{"compound": "an isolated pair of neutral Kr and Mo atoms", "system": "lowest electronic state found", "method": "scalar-relativistic r²SCAN", "E_HOMO at R = 2.2 Å [eV]": -3.10, "E_HOMO at R = 2.4 Å [eV]": -3.40, "E_HOMO at R = 2.6 Å [eV]": -3.70, "E_HOMO at R = 2.8 Å [eV]": -3.98, "E_HOMO at R = 3 Å [eV]": -4.22, "E_HOMO at R = 3.25 Å [eV]": -4.45}
{"compound": "single gas-phase pair of neutral Sr and Xe atoms", "system": "minimum-energy electronic state among those found", "method": "scalar-relativistic r²SCAN", "E_HOMO at R = 3.75 Å [eV]": -3.32, "E_HOMO at R = 4 Å [eV]": -3.39, "E_HOMO at R = 4.4 Å [eV]": -3.48}